formula  symmetry  case  functional  remark  calculated bandgap [eV]
monoclinic C15H7Cl2N4O2  P21/c  pressure: 1 GPa  HSE06+D3(BJ)  -  0.76
cubic Sc2GeO4  Fd-3m  pressure: 12 GPa  LAK  -  2.04
monoclinic intermetallic Co2Ru4Ni6Cu3  C2/m  uniaxial [010] strain of -2.25%, laterally clamped  HSE06  -  0.00
rhombohedral intermetallic PuPt  R-3m  -  LDA  not the ground state  0.00
Cd2Zn3Te2O3  P1  on the lattice of Mg2Zn3Te2O3  HSE06  -  0.90
Co3Ga  Fm-3m  -  PBEsol+SOC  -  0.00
tetragonal palladium lead phosphide (Pd7PbP2)  I4/mmm  biaxially strained by +2.4% in the (001) plane  HSE06  -  0.00
monoclinic YI3O9  P21/c  -  HSE06  doubtful: the cell isn't fully relaxed  5.40